Computed values

crystal & case & method & remark & result \\
\hline
Si–H oxidation reaction between Si(OH)F$_{2}$-H and CH3C(O)OOH in water & with 3 extra water molecules treated explicitly, 1 mol L⁻¹ etchant, oxidation via a multistep mechanism & DLPNO-CCSD(T)/CBS//B3LYP-D4 plus ωB97M-V/SMD solvation & this method missed its lab check; in ωB97M-V/SMD it lies below a neighboring minimum, so is no barrier from that side & ΔG of TS2 vs. separated reactants (H transfer, 25 °C) 46.3 kJ/mol \\
breaking of the Si-N bond in a cluster model of SiCN, Si(NH$_{2}$)$_{3}$-N(CH$_{3}$)$_{2}$, on reaction with OH⁻ in the aqueous phase & 3 extra explicit H2O, [etchant] = 1 M, associative pathway & LC-ωPBE-D3(BJ)/SMD//B3LYP-D4 & this method missed its lab check; in ωB97M-V/SMD it lies below a neighboring minimum, so is no barrier from that side & ΔG of TS2 vs. separated reactants (H transfer, 25 °C) 41.7 kJ/mol \\
H$_{2}$SO$_{4}$ attack on a Si(OSiH$_{3}$)$_{2}$F-OSiH$_{3}$ cluster representing SiO$_{2}$ with Si–O bond rupture in aqueous medium & extra explicit H2O: 3, etchant: 1 mol/L, preassociated, mechanism: associative & PBE0-D3(BJ)/SMD//B3LYP-D4 & this method missed its lab check; in ωB97M-V/SMD it lies below a neighboring minimum, so is no barrier from that side & ΔG of TS2 vs. separated reactants (H transfer, 25 °C) 73.4 kJ/mol; Gibbs free energy change from the isolated reactants to transition state 3 (silicon–oxygen bond scission) at 25 °C 75.7 kJ/mol \\
aqueous Si–N bond cleavage in Si(NH$_{2}$)$_{3}$-NHSiH$_{3}$ (Si3N4 cluster model) by H2O with the assistance of H$_{2}$SO$_{4}$ & extra explicit H2O: 3, etchant: 1 mol/L, preassociated, mechanism: associative & PBE0-D3(BJ)/SMD//B3LYP-D4 & this method missed its lab check; in ωB97M-V/SMD it lies below a neighboring minimum, so is no barrier from that side & ΔG of TS2 vs. separated reactants (H transfer, 25 °C) -69.2 kJ/mol; ΔG (separated reactants → TS5, H transfer, T = 25 °C) -107.1 kJ/mol \\
rupture of the Si–N linkage upon HF$_{2}$⁻ attack on Si(NH$_{2}$)$_{2}$(OH)–N(SiH$_{3}$)$_{2}$ (a molecular model of silicon nitride) in aqueous media & 3 extra explicit H2O, [etchant] = 1 M, associative pathway & ωB97M-V/SMD//B3LYP-D4 & this method missed its lab check; in ωB97M-V/SMD it lies below a neighboring minimum, so is no barrier from that side & Gibbs free energy of TS2 (2 H transfers) relative to the separated reactants at 25 °C 24.1 kJ/mol \\
aqueous GeH$_{3}$-H + OH⁻ reaction (Ge-H bond broken) & 3 extra explicit H2O, [etchant] = 1 M, associative pathway & ωB97M-V/C-PCM//B3LYP-D4 & this method missed its lab check; no saddle was found, so a constrained structure stands in for it & ΔG of TS2 vs. separated reactants (Ge–H cleavage, 25 °C) 116.2 kJ/mol \\
the aqueous cleavage of the Ga-As bond of Ga(OH)2(H2O)-AsH2 (a cluster model of GaAs) by OH⁻ & 1 further explicit water, etchant at 1 mol/L, hydrolysis & LC-ωPBE-D3(BJ)/SMD//B3LYP-D4 & this method missed its lab check; in ωB97M-V/SMD it lies below a neighboring minimum, so is no barrier from that side; includes the metal's uptake of water; the metal may hold too few waters; with so few waters the separated reactants lie too high, so the etchant seems too reactive & ΔG of TS2 vs. separated reactants (H transfer, 25 °C) 5.6 kJ/mol \\
aqueous-phase oxidation of Ga(OH)$_{2}$(H$_{2}$O)-PH$_{2}$ (a model cluster for GaP) with Br$_{2}$ at the Ga-P bond & with 3 extra water molecules treated explicitly, 1 mol L⁻¹ etchant, oxidation via a multistep mechanism & LC-ωPBE-D3(BJ)/SMD//B3LYP-D4 & this method missed its lab check; no saddle was found, so a constrained structure stands in for it; includes the metal's uptake of water; the metal may hold too few waters & Gibbs free energy of TS2 (P–Br bond formation) relative to the separated reactants at 25 °C -154.8 kJ/mol \\
silicon–oxygen bond rupture by the combined action of HF and H$_{3}$PO$_{4}$ in water for the Si(CH$_{3}$)(OH)$_{2}$–OSiH$_{3}$ cluster representing a low-k organosilicate & extra explicit H2O: 3, etchant: 1 mol/L, preassociated, mechanism: associative & r²SCAN-D4/SMD//B3LYP-D4 & this method missed its lab check; in ωB97M-V/SMD it lies below a neighboring minimum, so is no barrier from that side & ΔG of TS2 vs. separated reactants (H transfer, 25 °C) 46.3 kJ/mol; Gibbs free energy change from the isolated reactants to transition state 3 (silicon–oxygen bond scission) at 25 °C 56.3 kJ/mol \\
aqueous-phase scission of the vanadium–oxygen bond in VO(OH)$_{2}$-OVO(OH)$_{2}$ (a molecular model for V$_{2}$O$_{5}$) by H$_{2}$O$_{2}$ (whose oxygen–oxygen bond stays intact) & 3 extra explicit H2O, [etchant] = 1 M, incoming ligand coordinates to the metal first & ωB97M-V/C-PCM//B3LYP-D4 & this method missed its lab check; in ωB97M-V/SMD it lies below a neighboring minimum, so is no barrier from that side; includes the metal's uptake of water; the metal may hold too few waters; forms with a further bridge, which can be much lower, were left out & ΔG of TS2 vs. separated reactants (H transfer, 25 °C) 47.3 kJ/mol \\
aqueous cleavage of the Si-O bond of Si(OH)2-O in the ring Si(OH)2O(SiH2O) (a cluster model of strained SiO2) by HF with H3O⁺ & extra explicit H2O: 3, etchant: 1 mol/L, preassociated, mechanism: associative & ωB97M-V/SMD//B3LYP-D4 & this method missed its lab check; in ωB97M-V/SMD it lies below a neighboring minimum, so is no barrier from that side & ΔG‡ of the second TS (Si–O scission with H transfer, 25 °C) measured from the separated reactants -19.1 kJ/mol \\
the aqueous cleavage of the Si-N bond of SiF3-NHSiH3 (a cluster model of silicon nitride) by water (helped by NH3) & 3 further explicit waters, etchant at 1 mol/L, associative path & PBE0-D3(BJ)/SMD//B3LYP-D4 & this method missed its lab check; in ωB97M-V/SMD it lies below a neighboring minimum, so is no barrier from that side & Gibbs free energy of TS2 (2 H transfers) relative to the separated reactants at 25 °C -0.8 kJ/mol; ΔG(isolated reactants → H-transfer TS4) at 25 °C -18.8 kJ/mol; G(TS5, Si–N cleavage) − G(separated reactants) at 25 °C -11.4 kJ/mol \\
aqueous cleavage of the Si-O bond of Si(OH)2-O in the ring Si(OH)2O(SiH2O)4 (a cluster model of SiO2) by water (helped by H3PO4) & 3 extra explicit H2O, [etchant] = 1 M, associative pathway & ωB97M-V/C-PCM//B3LYP-D4 & this method missed its lab check; in ωB97M-V/SMD it lies below a neighboring minimum, so is no barrier from that side & ΔG of TS2 vs. separated reactants (H transfer, 25 °C) 91.8 kJ/mol \\
hydrolysis of the Si–F bond in SiH$_{2}$(SiH$_{3}$)–F (a cluster model of halogen-etched silicon) in aqueous solution & in neat water with 3 additional explicit waters, associative route & r²SCAN-D4/SMD//B3LYP-D4 & this method missed its lab check; in ωB97M-V/SMD it lies below a neighboring minimum, so is no barrier from that side & Gibbs free energy of TS2 (2 H transfers) relative to the separated reactants at 25 °C 50.2 kJ/mol; free energy of TS3 with respect to the isolated reactants at 25 °C for Si–F bond cleavage with 2 hydrogen transfers 53.1 kJ/mol \\
aqueous cleavage of the Si-Si bond of Si(OH)-Si at a corner of a ten-atom cage cut from silicon and capped with H, as on a (111) face (a cluster model of silicon) by water & in neat water with 3 additional explicit waters, associative route & LC-ωPBE-D3(BJ)/SMD//B3LYP-D4 & this method missed its lab check; in ωB97M-V/SMD it lies below a neighboring minimum, so is no barrier from that side; the vibrations don't confirm a saddle & ΔG(separated reactants → TS2) for Si–Si bond cleavage at 25 °C 119.5 kJ/mol \\
H$_{3}$PO$_{4}$-mediated splitting of the Hf–O bond in the HfF$_{3}$-OSi(OH)$_{3}$ cluster model of hafnium silicate in aqueous media & 3 extra explicit H2O, [etchant] = 1 M, incoming ligand coordinates to the metal first & ωB97M-V/C-PCM//B3LYP-D4 & this method missed its lab check; in ωB97M-V/SMD it lies below a neighboring minimum, so is no barrier from that side; includes the metal's uptake of water; the metal may hold too few waters; forms with a further bridge, which can be much lower, were left out & ΔG of TS2 vs. separated reactants (H transfer, 25 °C) -83.3 kJ/mol \\